Computed values

| formula | system | functional | length of its Cl-Ge bond to the surface (before the kick) [Å] | Bader charge of the kicked Cl (before the kick) [e] |
|---|---|---|---|---|
| initially bare Ge(100), with buckled dimers (p(2×2)), then modified (added Cl: 6.3 per nm²) | recoil ejection of Cl from the surface, kick along the outward normal to the Cl atom, which has 1 Cl-Ge bond to the surface and is outermost, 1.28 nm² cell at 0 K | DFT (r2SCAN) | 2.16 | -0.49 |